Simulation summary

Crystal & Space group & Case & Functional & Remark & Surface energy [J/m²] \\
\hline
MgIr4B4 & No. 86 & (100) surface & DFT-r2SCAN & - & 1.4 \\
SrMg3Cd12Te16 & No. 217 & (211) surface & DFT-r2SCAN & - & 0.4 \\
Cd4Te3S & Pmm2 & (001) surface & r2SCAN+rVV10 & - & 0.5 \\
β-sodium diuranate & - & (110) surface & DFT-r2SCAN & may be polar & 0.7 \\